{"formula": "monoclinic zinc tungsten oxide", "xc": "GLLB-SC", "calculated minimum direct gap minus fundamental gap from GLLB-SC [eV]": 0.08}
{"formula": "Ag2Al2TeSe3", "sg": "C2, monoclinic", "xc": "GLLB-SC", "calculated minimum direct gap minus fundamental gap from GLLB-SC [eV]": 0.00}
{"formula": "wurtsalt ZnZrN2", "xc": "GLLB-SC", "calculated minimum direct gap minus fundamental gap from GLLB-SC [eV]": 0.15}
{"formula": "Rb3Nb(O2)4 (rubidium tetraperoxoniobate)", "sg": "I-42m, tetragonal", "xc": "GLLB-SC", "calculated minimum direct gap minus fundamental gap from GLLB-SC [eV]": 0.12}
{"formula": "TlYP2Se6", "sg": "P2_1, monoclinic", "xc": "GLLB-SC", "calculated minimum direct gap minus fundamental gap from GLLB-SC [eV]": 0.19}
{"formula": "Bi3O2Se3", "sg": "I4/mmm, tetragonal", "xc": "GLLB-SC", "calculated minimum direct gap minus fundamental gap from GLLB-SC [eV]": 0.01}
{"formula": "MgBeSi2P4", "sg": "I-4, tetragonal", "xc": "GLLB-SC", "calculated minimum direct gap minus fundamental gap from GLLB-SC [eV]": 0.00}
{"formula": "Li2SiS3", "sg": "Cmc2_1, orthorhombic", "xc": "GLLB-SC", "calculated minimum direct gap minus fundamental gap from GLLB-SC [eV]": 0.20}
{"formula": "Sb2AsS2", "sg": "C2/m", "xc": "GLLB-SC", "calculated minimum direct gap minus fundamental gap from GLLB-SC [eV]": 0.19}
{"formula": "scheelite-type strontium molybdate(VI)", "xc": "GLLB-SC", "calculated minimum direct gap minus fundamental gap from GLLB-SC [eV]": 0.00}
{"formula": "CuMg2InTe4", "sg": "I-42m, tetragonal", "xc": "GLLB-SC", "calculated minimum direct gap minus fundamental gap from GLLB-SC [eV]": 0.00}
{"formula": "AgZnGaS3", "sg": "I-42d, tetragonal", "xc": "GLLB-SC", "calculated minimum direct gap minus fundamental gap from GLLB-SC [eV]": 0.00}